RPBE run on Pd16S7 in I-43m, (111) surface finished: ΔE_H (RPBE) = -0.31 eV
RPBE run on (0 0 1) CaZrMn₄Si₄ surface in P4/mmm finished: ΔE_H (RPBE) = -0.36 eV, ΔE_N (RPBE) = 0.04 eV, DFT-RPBE ΔΔE_ads(H − N) = -0.396 eV
RPBE run on (1 3 0) Pd₃Ge₂ surface in Cmcm finished: ΔE_H (RPBE) = 0.02 eV
RPBE run on (1 0 0) BaGaAlTe₄ surface in P4/nbm (remark: relaxed again to a volume 10% larger than its try's) finished: ΔE_H (RPBE) = 1.18 eV